Computed values

| crystal | case | theory | remark | ¹⁷O quadrupolar coupling constant C_Q [MHz] |
|---|---|---|---|---|
| amorphous InGaZnO4 (cooled at 3 K/ps) | O atom (bonded to 3 In and 1 Ga at 1.89 to 2.36 Å), defect-free, quenched sample 4 | HSE06 on r2SCAN geometries | such values missed their lab check; a learned potential made the glass | 1.97 |